Calculated properties

Within optB88-vdW, infinite-layer SrCuO<sub>2</sub> (at a pressure of 2 GPa) is found to have an average volume per atom of 13.2 Å³ per atom. Within LAK, NbAu (P4/mmm) is found to have an average volume per atom of 18.2 Å³ per atom. Within BEEF-vdW, NiAgGa<sub>4</sub> (P4/mmm) (under uniaxial strain of -3% in the [001] direction) is found to have an average volume per atom of 18.1 Å³ per atom. NbNi (Pmma) (+2.4% uniaxial strain along [001]) was studied in PBEsol, where its average volume per atom equals 13.9 Å³ per atom. Within r²SCAN, Tl<sub>2</sub>MnSiTe<sub>4</sub> (I-42m) is found to have an average volume per atom of 32.0 Å³ per atom. Within PET-OMat-S (machine-learned potential), MoCoSi (Pnma) is found to have an average volume per atom of 12.6 Å³ per atom. FeCo<sub>3</sub>Pt<sub>4</sub>Ni<sub>6</sub> (Pm) was studied in r²SCAN, where its average volume per atom equals 12.4 Å³ per atom. Hf<sub>3</sub>Pt<sub>4</sub>Ge<sub>4</sub> (Immm) was studied in r²SCAN, where its average volume per atom equals 16.9 Å³ per atom. ScTiHf<sub>2</sub>Pd<sub>12</sub> (I4/mmm) was studied in SOGGA, where its average volume per atom equals 15.0 Å³ per atom. Within PBEsol, CoPSe (P2<sub>1</sub>/c) is found to have an average volume per atom of 14.4 Å³ per atom. Within MACE-MPA-0 (machine-learned potential), Rb2Li2ZrS4 (P1) is found to have an average volume per atom of 28.5 Å³ per atom. PbSbNO<sub>2</sub> (P4/mmm) was studied in PBEsol, where its average volume per atom equals 13.3 Å³ per atom.